harmonic transition-state theory on optB88-vdW//rev-vdW-DF2 run on the reaction Ir(cod)(Cp)* → Ir(Cp)* + cod* on Ir(211) precovered with 1.6 (Cp) per nm², 1.82 nm² cell, cod: 1,5-cyclooctadiene (remark: the same calculation in rev-vdW-DF2 missed its lab check on clean surfaces' barriers; the barrier may be far too high, as the path may not begin at the reactant's lowest pose; the path may rise further; any barrier to entering the layer is left out; only an estimate, as no saddle converged; may be too fast, as any rise to the separated fragments isn't counted) finished: log10 of the reactive sticking coefficient at 300 °C, neglecting site blocking by the layer = -1.3
harmonic transition-state theory on RPBE//rev-vdW-DF2 run on CH3CH2OH* → CH3CHOH* + H* on Ru(0001) already carrying 2.9 × 10¹⁴ PF3/cm², slab area 1.02 × 10⁻¹⁴ cm² per cell (remark: any barrier to entering the layer is left out) finished: log10 of the reactive sticking coefficient at 300 °C, neglecting site blocking by the layer = -10.7
harmonic transition-state theory on rev-vdW-DF2 run on the reaction N2* → 2 N* on Mo(321) precovered with 12.6 NH per nm², 1.11 nm² cell (remark: this method missed its lab check on clean surfaces' barriers; the barrier may be too high, as the path starts above the reactants' lowest state; the layer rearranges into a higher form than its reference, and a lower one may exist; any barrier to entering the layer is left out) finished: log10 of the reactive sticking coefficient at 300 °C, neglecting site blocking by the layer = -5.2
harmonic transition-state theory on optB88-vdW//rev-vdW-DF2 run on reaction Ni(iPr-dad)2* → Ni(CH3CH(CH3)NCHCHNC(CH3)CH3)(iPr-dad)* + H* on Ni/Si-terminated NiSi(111) precovered with 3.9 I per nm², 1.54 nm² cell, iPr-dad: 1,4-diisopropyl-1,4-diazabutadiene (remark: the same calculation in rev-vdW-DF2 missed its lab check on clean surfaces' barriers; any barrier to entering the layer is left out; may be too fast, as any rise to the separated fragments isn't counted) finished: log10 of the reactive sticking coefficient at 300 °C, neglecting site blocking by the layer = -0.1
harmonic transition-state theory on optB88-vdW//rev-vdW-DF2 run on MoF6* → MoF5* + F* on Mo-precovered, Si-terminated tetragonal MoSi2(112) (19.4 Mo/nm²), slab area 1.24 × 10⁻¹⁴ cm² per cell (remark: the same calculation in rev-vdW-DF2 missed its lab check on clean surfaces' barriers; may be too fast, as any rise to the separated fragments isn't counted; further bonds break past the saddle) finished: log₁₀ of the surface reaction probability per collision from the gas phase at 300 °C = 0.0
harmonic transition-state theory on RPBE//rev-vdW-DF2 run on reaction Co(iPr-dad)2* → Co(CH3CH(CH3)NCHCNCH(CH3)CH3)(iPr-dad)* + H* on Co/Si-terminated CoSi(100) precovered with 3.8 I per nm², 1.56 nm² cell, iPr-dad: 1,4-diisopropyl-1,4-diazabutadiene (remark: the search may have missed a lower arrangement of the layer; any barrier to entering the layer is left out; may be too fast, as any rise to the separated fragments isn't counted) finished: log10 of the reactive sticking coefficient at 300 °C, neglecting site blocking by the layer = -25.5
harmonic transition-state theory on optB88-vdW//rev-vdW-DF2 run on dissociation Si2H6* → SiH3SiH2* + H* on the mixed Ru/Si-terminated RuSi(110) surface (CsCl structure) precovered with 3.1 PF3 per nm², slab area 0.97 × 10⁻¹⁴ cm² per cell (remark: the same calculation in rev-vdW-DF2 missed its lab check on clean surfaces' barriers) finished: log10 of the reactive sticking coefficient at 300 °C, neglecting site blocking by the layer = 0.0
harmonic transition-state theory on RPBE//rev-vdW-DF2 run on surface step Ti(CH3)Cl3* → TiCl3* + CH3* on Si-terminated C54-TiSi2(111) with a preadsorbed N(CH3)2 coverage of 3.7 nm⁻², slab area 1.36 × 10⁻¹⁴ cm² per cell (remark: the barrier may be far too high, as the path may not begin at the reactant's lowest pose; any barrier to entering the layer is left out; may be too fast, as any rise to the separated fragments isn't counted) finished: log10 of the reactive sticking coefficient at 300 °C, neglecting site blocking by the layer = -14.2
harmonic transition-state theory on r2SCAN+rVV10//rev-vdW-DF2 run on reaction H2* → 2 H* on Si-terminated PtSi(011) (axes b < a < c) precovered with 12.7 Pt per nm², slab area 1.58 × 10⁻¹⁴ cm² per cell (remark: the same calculation in rev-vdW-DF2 missed its lab check on clean surfaces' barriers; the layer has a lower arrangement that the search missed; the surface itself rearranges; counts from the reactant's rearranged layer; the layer is metastable) finished: log₁₀ of the surface reaction probability per collision from the gas phase at 300 °C = 0.0
harmonic transition-state theory on rev-vdW-DF2 run on CH3CH2OH* → CH3CHOH* + H* on Rh(111) already carrying 3.0 × 10¹⁴ CH2CHCH2/cm², slab area 1.01 × 10⁻¹⁴ cm² per cell (remark: this method missed its lab check on clean surfaces' barriers; any barrier to entering the layer is left out) finished: log10 of the reactive sticking coefficient at 300 °C, neglecting site blocking by the layer = -4.0
harmonic transition-state theory on optB88-vdW//rev-vdW-DF2 run on the reaction AlH3(N(CH3)3)* → AlH3* + N(CH3)3* on Al/Sc-terminated Al3Sc(111) precovered with 2.5 (MeCp) per nm², 2.03 nm² cell (remark: the same calculation in rev-vdW-DF2 missed its lab check on clean surfaces' barriers; the surface itself rearranges; the layer rearranges into a higher form than its reference, and a lower one may exist; may include a further rebuilding of the surface; may be too fast, as any rise to the separated fragments isn't counted) finished: log10 of the reactive sticking coefficient at 300 °C, neglecting site blocking by the layer = -1.1
harmonic transition-state theory on r2SCAN+rVV10//rev-vdW-DF2 run on the reaction Al(CH3CH(CH2)CH3)2(EtCp)* → Al(CH3CH(CH2)CH3)(EtCp)* + CH3CH(CH2)CH3* on Al/Ru-terminated RuAl(110) (remark: the same calculation in rev-vdW-DF2 missed its lab check on barriers; the slab's lower magnetic state isn't used) finished: log₁₀ of the surface reaction probability per collision from the gas phase at 300 °C = 0.0
harmonic transition-state theory on RPBE//rev-vdW-DF2 run on reaction Si3H8* → SiH3SiHSiH3* + H* on Si-terminated NiSi2(111) precovered with 7.8 CO per nm², slab area 1.15 × 10⁻¹⁴ cm² per cell (remark: the layer has a lower arrangement that the search missed; counts from the reactant's rearranged layer; the top may be too high, as its layer is in a higher form than the reactant's; the layer is metastable) finished: log10 of the reactive sticking coefficient at 300 °C, neglecting site blocking by the layer = -19.7
harmonic transition-state theory on RPBE//rev-vdW-DF2 run on surface reaction SiH3CH3_ad → SiH2CH3_ad + H_ad on Si-terminated TaSi2(10-12) in the presence of 6.5 coadsorbed I per nm², slab area 1.53 × 10⁻¹⁴ cm² per cell (remark: the barrier may be far too high, as the path may not begin at the reactant's lowest pose; the surface itself rearranges; the layer rearranges into a higher form than its reference, and a lower one may exist; the search may have missed a lower arrangement of the layer; the barrier may be far too high, as the top wasn't joined to the reactant; getting through the layer probably has a higher barrier; no saddle, as the path falls straight to the products) finished: log10 of the reactive sticking coefficient at 300 °C, neglecting site blocking by the layer = -23.9
harmonic transition-state theory on rev-vdW-DF2 run on the reaction ZnCl2* → ZnCl* + Cl* on W(110) (remark: this method missed its lab check on barriers; no saddle was found on the path) finished: log₁₀ of the surface reaction probability per collision from the gas phase at 300 °C = 0.0
harmonic transition-state theory on RPBE//rev-vdW-DF2 run on surface reaction Ti(CH3)Cl3_ad → Ti(CH2)Cl3_ad + H_ad on Al-terminated Al3Ti(110) in the presence of 10.0 coadsorbed Cl per nm², slab area 1.4 × 10⁻¹⁴ cm² per cell (remark: the layer has a lower arrangement that the search missed; the surface itself rearranges; the layer rearranges into a higher form than its reference, and a lower one may exist; may include a further rebuilding of the surface; a lower path may have been missed; may be too fast, as any rise to the separated fragments isn't counted) finished: log10 of the reactive sticking coefficient at 300 °C, neglecting site blocking by the layer = -32.7